First-principles data

compound	symmetry	theory	field gradient Vzz (Ba) [×10²¹ V/m²]	field gradient's asymmetry (Ba)	quadrupole coupling size (Ba) [MHz]	highest NQR line (Ba) [MHz]	field gradient Vzz (Sr) [×10²¹ V/m²]	field gradient's asymmetry (Sr)
BaSrAg2Zn2	P-3m1	DFT-r2SCAN	-6.61	0.00	37.7	18.9	-1.33	0.00